DFT results

Formula; Symmetry; Theory; m*_DOS,e (HSE06) [m0]
ordered Mg0.75Zn0.25O; Cmmm; HSE06 with spin-orbit coupling where it matters, at 300 K; 0.33